Computed values

PBEsol gives Si substituting for N (site 7 of 8) in GaAlN2 (space group P3m1) (12.5% Si) a calculated gap between filled and empty levels of 0.000 eV.

HSE06 predicts that rhombohedral Mo3Te4 (molybdenum telluride) (space group R-3) (remark: doubtful) has a calculated gap between filled and empty levels of 0.135 eV.